First-principles data

| crystal | symmetry | method | result |
|---|---|---|---|
| C₁₂H₈CdN₂O₅ | P-1, no. 2 | r2SCAN+rVV10 | number of electrons in occupied 2p states per C atom 2.6; occupied C 2p band center relative to the valence band maximum -5.04 eV; number of electrons in occupied 2p states per O atom 4.8; occupied O 2p band center relative to the valence band maximum -2.91 eV |
| GeTe₂O₆ | C2/c, no. 15 | r2SCAN | number of electrons in occupied 4s states per Ge atom 0.5; occupied Ge 4s band center relative to the valence band maximum -8.12 eV; number of electrons in occupied 4p states per Ge atom 1.0; occupied Ge 4p band center relative to the valence band maximum -4.71 eV; number of electrons in occupied 5s states per Te atom 1.4; occupied Te 5s band center relative to the valence band maximum -8.32 eV |
| gamma-NH₄Br | P4/nmm, no. 129 | r2SCAN+rVV10 | number of electrons in occupied 2p states per N atom 4.2; occupied N 2p band center relative to the valence band maximum -7.72 eV; number of electrons in occupied 1s states per H atom 0.5; occupied H 1s band center relative to the valence band maximum -7.72 eV; number of electrons in occupied 4p states per Br atom 5.7; occupied Br 4p band center relative to the valence band maximum -0.74 eV |
| CuInTeO6 | P42nm | r2SCAN | number of electrons in occupied 5s states per Te atom 0.7; occupied Te 5s band center relative to the valence band maximum -9.77 eV; number of electrons in occupied 5p states per Te atom 1.2; occupied Te 5p band center relative to the valence band maximum -5.58 eV; number of electrons in occupied 2p states per O atom 5.0; occupied O 2p band center relative to the valence band maximum -2.71 eV |
| Rb₃MnNp₂Te₆ | C2/m, no. 12 | r2SCAN+rVV10 | number of electrons in occupied 4p states per Rb atom 6.0; mean energy of the filled rubidium 4p states measured from the Fermi level -11.61 eV; number of electrons in occupied 3d states per Mn atom 5.3; mean energy of the filled manganese 3d states measured from the Fermi level -3.44 eV; number of electrons in occupied 6d states per Np atom 2.1; number of electrons in occupied 5f states per Np atom 4.1 |
| V₃GeC₂ | P6₃/mmc, no. 194 | r2SCAN | number of electrons in occupied 3d states per V atom 3.9; mean energy of the filled vanadium 3d states measured from the Fermi level -3.16 eV; number of electrons in occupied 4s states per Ge atom 1.5; mean energy of the filled germanium 4s states measured from the Fermi level -9.22 eV; number of electrons in occupied 4p states per Ge atom 2.8; mean energy of the filled germanium 4p states measured from the Fermi level -4.09 eV |
| EuAs₂O₆ | P-31m, no. 162 | r2SCAN | number of electrons in occupied 5d states per Eu atom 0.7; mean energy of the filled europium 5d states measured from the Fermi level -6.82 eV; number of electrons in occupied 4f states per Eu atom 6.7; mean energy of the filled europium 4f states measured from the Fermi level -0.15 eV; number of electrons in occupied 4s states per As atom 0.7; mean energy of the filled arsenic 4s states measured from the Fermi level -13.46 eV |
| NaTi₂O₂(AsO₄) | C2/c, no. 15 | r2SCAN | number of electrons in occupied 2p states per O atom 4.9; occupied O 2p band center relative to the valence band maximum -2.87 eV |
| Ca₈PdPt₂ | Cm, no. 8 | r2SCAN | number of electrons in occupied 4d states per Pd atom 9.7; mean energy of the filled palladium 4d states measured from the Fermi level -2.85 eV; number of electrons in occupied 5d states per Pt atom 9.5; mean energy of the filled platinum 5d states measured from the Fermi level -3.15 eV |
| SnBiSb | P3m1, no. 156 | r2SCAN+rVV10 | number of electrons in occupied 5s states per Sn atom 1.6; mean energy of the filled tin 5s states measured from the Fermi level -6.99 eV; number of electrons in occupied 5p states per Sn atom 2.4; mean energy of the filled tin 5p states measured from the Fermi level -3.22 eV; number of electrons in occupied 6s states per Bi atom 1.8; mean energy of the filled bismuth 6s states measured from the Fermi level -10.95 eV |
| CeIrI | P-3m1 | r2SCAN+rVV10 | number of electrons in occupied 5d states per Ce atom 1.9; mean energy of the filled cerium 5d states measured from the Fermi level -3.27 eV; number of electrons in occupied 4f states per Ce atom 1.2; mean energy of the filled cerium 4f states measured from the Fermi level -0.37 eV; number of electrons in occupied 5d states per Ir atom 8.0; mean energy of the filled iridium 5d states measured from the Fermi level -3.00 eV |
| Hf₂FeZn | P4/mmm, no. 123 | r2SCAN | number of electrons in occupied 5d states per Hf atom 3.3; mean energy of the filled hafnium 5d states measured from the Fermi level -2.05 eV; number of electrons in occupied 3d states per Fe atom 6.9; mean energy of the filled iron 3d states measured from the Fermi level -1.65 eV; number of electrons in occupied 3d states per Zn atom 9.9; mean energy of the filled zinc 3d states measured from the Fermi level -7.43 eV |